Ca3Au3In (space group Cmcm) by r2SCAN → mean atomic volume 25.1 Å^3/atom
MgBe2Se3 (space group Cc) by r2SCAN+rVV10 → calculated energy gap 3.10 eV
Pd4AlGe3 (space group Cm), (100) facet by r2SCAN → surface energy σ 0.93 J/m²
Fe5Ga3 (space group Fmm2) by r2SCAN → formation enthalpy -0.06 eV/atom
KTaO3 (space group Pnma), (021) facet by r2SCAN → surface energy σ 0.10 J/m²
YCu2ScTe4 (space group P2/m) by HSE06 → calculated energy gap 0.93 eV
Cs16Ag7Nd8CuBr48 (space group Fm-3m) by HSEsol → mean atomic volume 35.8 Å^3/atom
Sr2Ca2Bi2O (space group I4/mmm) by HSE06 → calculated direct gap Eg^dir 1.48 eV, calculated SOC-corrected band gap 0.78 eV, crystallographic density Dx 5.69 g/cm^3, decomposition energy (negative if stable) -49 meV atom⁻¹